{"compound": "interstitial C near the interface of SiO2 on the polar faces of 4H-SiC (model 3)", "system": "0.6 Å into the amorphous SiO2 from interface 2, the C face, (000-1), of 4H-SiC against SiO2, bonded to 1 C + 1 O at charge +2, bonded to 1 C + 1 H + 1 O + 1 Si at charge -2", "method": "HSE06 hybrid DFT", "remark": "one site in one model; a metastable level; includes a wider rearrangement of the stack; the defect moves or rebonds away from this site; a charge may be bound only by the small cell; this method missed its lab check; includes rebonding", "vertical -2-to--1 level measured from the valence band maximum of 4H-SiC [eV]": 1.37, "structural relaxation energy after vertical charging, q = -2 to q = -1 [eV]": 1.44, "ΔQ (-1/-2) [amu^½ Å]": 17.9}